Computed values

With r²SCAN+rVV10//rev-vdW-DF2, we obtain for N2H4 adsorbed on Rh(100) (remark: the same calculation in rev-vdW-DF2 missed its lab check on binding energies) a harmonic Gibbs free energy of adsorption at 10 Pa and 200 °C of -0.60 eV, a harmonic Gibbs free energy of adsorption at 10 Pa and 300 °C of -0.34 eV and a harmonic Gibbs free energy of adsorption at 10 Pa and 400 °C of -0.09 eV. With DFT-HSE06, we obtain for a silicon substitutional on aluminum paired with an yttrium substitutional on aluminum in wurtzite aluminum nitride (charge 0, spin 1/2, about C1 symmetry, nucleus: Al with 4 N at 1.87 to 1.90 Å, 3.13 Å from the atom with the most spin) (remark: the isotropic part lacks core polarization) a ²⁷Al Fermi contact coupling A_iso of 33.8 MHz and a b(²⁷Al) = (A_∥ − A_iso)/2 of 1.85 MHz. Calculations on O-deficient, Ho-doped monoclinic HfO2 (P21/c), 12.5% of cation sites holding Ho and 3.12% of O sites empty for charge neutrality (stress-free, one quasi-random Hf28Ho4O62 cell) with r²SCAN+rVV10 yield a monoclinic angle β of 99.0 degrees and a cell volume normalised by the number of cation sites of 34.95 Å^3. Calculations on Ag on Ge's site in α-quartz GeO2 (P3121) with DD-RSH-CAM yield a lowest value of q among the stable charge states of -3 e. With r²SCAN on HSE06 geometries, we obtain for a carbon substitutional on oxygen paired with a tantalum substitutional on hafnium in ordered Hf0.5Zr0.5O2 (Pc) (polar orthorhombic phase, Hf and Zr in alternate (001) planes, charge 0, spin 1/2, on the O site with 2 Hf and 1 Zr at a mean 2.11 Å, about C1 symmetry, nucleus: Zr with 6 O at 2.04 to 2.30 Å and 1 C at 2.26 Å, 2.26 Å from the atom with the most spin) (remark: not checked against measurements; this charge is never the stable one; the sign means little, as η is near 1) a quadrupolar coupling constant of ⁹¹Zr of 15.2 MHz. With ωB97M-V//r²SCAN+rVV10, we obtain for the reaction Sn(N2H4)* + N2H4(g) → Sn(N2H4)2* at a top Sn atom (originally bonded to 6 F) on SnF4(001) (1.65 nm² cell) (remark: not checked against measurements) an energy of reaction for ligand uptake of -1.20 eV. Calculations on SiHCl3* → SiHCl2* + Cl* on Mo3Si(110), Si-terminated, 3.7 PF3 nm⁻² precoverage (1.35 nm² cell) with rev-vdW-DF2 (remark: this method missed its lab check on clean surfaces' barriers; a lower path, on which other bonds change too, may exist; it binds differently on the clean surface; the clean surface's value is doubtful) yield a transition-state energy relative to that on the clean surface, both referenced to the gas phase of 0.59 eV. With binary-encounter-Bethe (BEB) theory on G0W0 levels//ωB97X-D3(BJ), we obtain for gaseous Ni(N2) (name: (dinitrogen)nickel) (remark: not checked against measurements) a total ionisation cross section σ_ion for 8 eV electrons of 0.278 Å², a total ionisation cross section σ_ion for 10 eV electrons of 0.955 Å², a total ionisation cross section σ_ion for 12 eV electrons of 1.57 Å², a total ionisation cross section σ_ion for 15 eV electrons of 2.33 Å², a total ionisation cross section σ_ion for 20 eV electrons of 3.71 Å² and a total ionisation cross section σ_ion for 30 eV electrons of 5.83 Å².